First-principles data

PBEsol gives KCuTe (#187) a theoretical band gap of 0.6 eV.
HSE06 predicts that ZrNbPd<sub>12</sub>Sb<sub>2</sub> (#139) has a theoretical band gap of 0.0 eV.
HSE06 gives the (110) surface of Y3Pt2Si3 (Cmcm) (7.8 Å film) a theoretical band gap of 0.0 eV.
r²SCAN+D3(BJ) predicts that the (1 0 0) RbAgO<sub>2</sub> surface (#15) (t<sub>film</sub> = 6.5 Å) has a theoretical band gap of 1.6 eV.
PBEsol predicts that the (1 0 0) Au<sub>2</sub>AgIn surface (#119) (t<sub>film</sub> = 10.2 Å) has a theoretical band gap of 0.0 eV.
HSE06 gives Ca3Ni2Ga3 (C2/m) a theoretical band gap of 0.0 eV.
HISS gives the (0 0 1) TiCoP surface (#62) (t<sub>film</sub> = 6.8 Å) a theoretical band gap of 0.0 eV.
HSE06 predicts that the (11-20) ordered Ba<sub>0.5</sub>Sr<sub>0.5</sub>ZnSn surface (#164) (t<sub>film</sub> = 9.2 Å) (remark: doubtful: the cells may differ in a second way, such as a distortion that only some of them made, so their differences needn't come from the stated change) has a theoretical band gap of 0.3 eV.
PBEsol predicts that the (1 0 0) Sr<sub>2</sub>MgSb<sub>2</sub> surface (#36) (t<sub>film</sub> = 9.5 Å) has a theoretical band gap of 0.6 eV.
HISS gives the (0 1 0) double perovskite La<sub>2</sub>CoPtO<sub>6</sub> surface (t<sub>film</sub> = 5.8 Å) a theoretical band gap of 1.9 eV.
MGGAC gives the (10-10) surface of SrIrZn2 (P63/mmc) (3.7 Å film) a theoretical band gap of 0.0 eV.
HSE12s gives the (1 1 0) V<sub>5</sub>RhPt<sub>4</sub> surface (#123) (t<sub>film</sub> = 7.6 Å) a theoretical band gap of 0.0 eV.
HISS predicts that the (1 1 0) VMo<sub>3</sub> surface (#225) (t<sub>film</sub> = 4.4 Å) has a theoretical band gap of 0.0 eV.
HSE06 gives MnAl<sub>5</sub> (#189) a theoretical band gap of 0.0 eV.
r2SCAN gives the (0 0 1) CrB-type NiB surface (t<sub>film</sub> = 7.4 Å) a theoretical band gap of 0.0 eV. Experimentally, bulk NiB (Cmcm) has a band gap of 0 eV (metallic, no gap).
WC predicts that the (0001) Ti<sub>3</sub>Mo<sub>2</sub> surface (#166) (t<sub>film</sub> = 9.1 Å) has a theoretical band gap of 0.0 eV.
r²SCAN+rVV10 predicts that the (1 0 0) VHfTaC<sub>3</sub> surface (#107) (t<sub>film</sub> = 4.7 Å) has a theoretical band gap of 0.0 eV.
WC gives the (0 1 0) Rh<sub>5</sub>Si<sub>3</sub> surface (#55) (t<sub>film</sub> = 10.1 Å) a theoretical band gap of 0.0 eV.
HSE06 gives the (10-10) surface of NbTi2C3 (P-3m1) (8.0 Å film) a theoretical band gap of 0.0 eV.
HSEsol+SOC gives a sheet of HfSn3S4Se4 (Cm) (2 layers) a theoretical band gap of 1.0 eV.
optPBE-vdW gives Co<sub>4</sub>Pt<sub>5</sub>Ni<sub>4</sub> (#87) a theoretical band gap of 0.0 eV.
HSE06 predicts that YTiNbIr<sub>2</sub> (#119) has a theoretical band gap of 0.0 eV.
HSE06 predicts that the (1 0 0) La<sub>3</sub>Si<sub>2</sub>C<sub>2</sub> surface (#139) (t<sub>film</sub> = 5.7 Å) has a theoretical band gap of 0.0 eV.
HISS predicts that the (10-10) NiCu<sub>5</sub> surface (#164) (t<sub>film</sub> = 4.3 Å) has a theoretical band gap of 0.0 eV.